Simulation summary

A Zn atom occupying an In lattice site in YSc2InN4 (#119) (1-in-5 doping, with -0.75% equibiaxial strain parallel to (001)) was studied in r2SCAN+D3(BJ), where its ΔE_sub equals 1.29 eV.